Simulation summary

[LAK on r2SCAN geometries] amorphous Ga2O3, O atom (bonded to 3 Ga at 1.82 to 1.95 Å) (the lower in coupling of 2 such), pristine structure from quench run 2 (remark: such values missed their lab check; a learned potential made the glass): C_Q(¹⁷O) = 4.16 MHz
[rev-vdW-DF2] MoOCl3 on B-precovered Mo(110) (23.2 B/nm²), in-plane cell area 1.12 nm² (remark: this method missed its lab check on clean surfaces; an adsorbed state may be short-lived; it may split as it lands): ΔΔE_ads vs. clean surface (positive = weaker binding) = 1.96 eV
[r2SCAN+rVV10] bare wurtzite ZnO(10-10), reaction ZnCl2(CO)2* + 2 H* (on O) → Zn vacancy holding 2 H + ZnCl2(CO)2(g) at a top Zn atom (originally bonded to 3 O), 1.34 nm² cell (remark: not checked against measurements; a state may be metastable): etch product desorption energy = 3.16 eV
[B2GP-PLYP-D3(BJ)//ωB97X-D3(BJ)] electron-impact ion-pair formation from gas-phase ZrFCl giving ZrCl⁺ and F⁻ (remark: not checked against measurements): thermodynamic threshold (T = 0 K) = 10.00 eV